{"compound": "diamond cubic Si", "space_group": "Fd-3m", "system": "substitutional Ni impurity (NiSi), charge -2, spin 1, about C3v symmetry, nucleus: Si with 1 Ni at 2.26 Å and 3 Si at 2.35 to 2.37 Å, 2.26 Å from the atom with the most spin, mean of 3 alike", "method": "HSE06", "remark": "the isotropic part lacks core polarization", "²⁹Si HFC A_xx (principal value of smallest magnitude) [MHz]": -63.0, "²⁹Si principal hyperfine coupling constant (intermediate in magnitude) [MHz]": -63.8, "²⁹Si principal hyperfine coupling constant of largest magnitude [MHz]": -78.8}
{"compound": "4H-SiC", "system": "carbon divacancy (VC–VC), 4H polytype, charge -1, spin 1/2, on the quasi-cubic site of C and the quasi-cubic site of C, about C1 symmetry, nucleus: Si with 2 C at 2.14 to 2.16 Å and 3 Si at 2.33 to 2.45 Å, 3.91 Å from the atom with the most spin", "method": "HSE06", "remark": "the isotropic part lacks core polarization", "²⁹Si HFC A_xx (principal value of smallest magnitude) [MHz]": -66.7, "²⁹Si principal hyperfine coupling constant (intermediate in magnitude) [MHz]": -67.3, "²⁹Si principal hyperfine coupling constant of largest magnitude [MHz]": -70.4}